{"formula": "tetragonal (P42/nmc) HfO2 with Ti on 6.25% of the cation sites", "case": "clamped to the polar phase's (001) plane at -2% biaxial strain, in its own lowest orientation, one quasi-random Hf30Ti2O64 cell", "xc": "LDA", "remark": "the same calculation in r2SCAN+rVV10 missed its lab check; the tetragonal cell is distorted, and is tetragonal only on average", "relative energy with respect to the ferroelectric Pca2_1 film [meV per formula unit]": 43.5}